When N at the O site near the SiO2-on-Al0.25Ga0.75N polar-face interfaces (5.5 Å deep in a-SiO2 on N-face Al0.25Ga0.75N (000-1), interface 2, 2 Si neighbours) is calculated with HSE06 (remark: one site in one model; not converged with the cell's size; an unsure charge correction; this method missed its lab check; includes rebonding), the trap energy E_T − E_v in Al0.25Ga0.75N band-edge reference, vertical transition +3 → +2 is 2.19 eV, the structural relaxation energy after vertical charging, q = +3 to q = +2 is 1.86 eV and the configuration-coordinate difference ΔQ between the +3 and +2 charge states is 6.5 amu^½ Å.